formula; symmetry; case; theory; remark; defect formation enthalpy ΔH_f [eV]
Al3P2As; C222, #21; neutral Al self-interstitial, 24-atom supercell, elemental reference states; PBEsol; -; 3.2
CsCl-type CsI; Pm-3m, #221; neutral I self-interstitial, in the cesium-rich limit, using a cell of 32 atoms; PBE+D3(BJ); doubtful: it includes the strain energy of another functional's geometry; 4.4
Si4GeSn3; R3m, #160; neutral Sn on the Si site (site 4 of 4), 32-atom supercell, elemental reference states; PBEsol; -; 0.2
Mo2N; P63/mmc; neutral C interstitial, 24-atom cell, Mo-rich; MACE-MPA-0 (machine-learned potential); -; 0.0